At the r2SCAN+U level, a random alloy of CaV1.25Al0.75O4 (Pnma) shows an enthalpy of mixing of 11.1 meV per atom, an alloy interaction parameter of 0.165 eV per shared site, a ρ_calc of 4.39 g/cm3 and a V/V_Vegard − 1 of 0.1 %.

At the r2SCAN+U level, the (100) Mg2NiO8Ta2 surface (C2/c, monoclinic) (outermost layer a half layer of Ni, subsurface O) shows a vertical relaxation of surface nickel (negative towards the centre of the slab) of -0.48 Å.

At the r2SCAN level, the (100) CrGaNbO6 surface (P42nm, tetragonal) (outermost layer 3 O, subsurface GaCrNb) shows a mean tensile surface stress (τ_11 + τ_22)/2 of 0.8 N/m.

According to HSE06, the (110) surface of FeSc2S4 (Fd-3m) (ending in half a plane of ScS2 over FeScS2, from the bulk band edges) has an electron affinity (EA) of 4.2 eV.

According to r2SCAN, the (110) cubic double perovskite strontium chromium rhenium oxide surface (outermost layer a half layer of O, subsurface Sr2CrReO2) has a mean tensile surface stress (τ_11 + τ_22)/2 of -0.6 N/m.

At the r2SCAN+rVV10 with HSE06 band edges level, As on Se's site in InGeSe (R-3m) (in the growth that favours it most) shows a charge-state 0 formation energy (E_F at the VB maximum) of 0.99 eV and a charge-state -1 formation energy (E_F at the VB maximum) of 1.01 eV.

At the r2SCAN+rVV10 level, the (100) surface of CsSCN (Pnma) (ending in S over CsC) shows a vertical relaxation of surface sulfur (negative towards the centre of the slab) of -0.04 Å.

According to r2SCAN+rVV10, a neutral Ni vacancy in Ta2NiS5 (Cmcm) (Ni-rich) has a formation energy of 1.3 eV.